Simulation summary

orthorhombic Ba2 Cr1 S3 in Pnma, orthorhombic was studied in r2SCAN+rVV10, where its rms displacement at 298 K (S, a) equals 0.113 Å, its rms displacement at 298 K (S, b) equals 0.102 Å and its rms displacement at 298 K (S, c) equals 0.108 Å.
orthorhombic Be1 F4 Li1 Na1 in Pnma, orthorhombic was studied in r²SCAN, where its rms displacement at 298 K (Na, a) equals 0.110 Å, its rms displacement at 298 K (Na, b) equals 0.109 Å, its rms displacement at 298 K (Na, c) equals 0.123 Å, its rms displacement at 298 K (Li, a) equals 0.141 Å, its rms displacement at 298 K (Li, b) equals 0.143 Å and its rms displacement at 298 K (Li, c) equals 0.146 Å.
Within r2SCAN+U, orthorhombic Bi2 Ni1 O6 in Pnnm, orthorhombic is found to have a rms displacement at 298 K (O, a) of 0.091 Å, a rms displacement at 298 K (O, b) of 0.077 Å and a rms displacement at 298 K (O, c) of 0.085 Å.
Within r2SCAN+rVV10, orthorhombic Ba4 S5 Sr1 in Immm, orthorhombic is found to have a rms displacement at 298 K (Ba, a) of 0.096 Å, a rms displacement at 298 K (Ba, b) of 0.096 Å, a rms displacement at 298 K (Ba, c) of 0.097 Å, a rms displacement at 298 K (Sr, a) of 0.097 Å, a rms displacement at 298 K (Sr, b) of 0.109 Å and a rms displacement at 298 K (Sr, c) of 0.096 Å.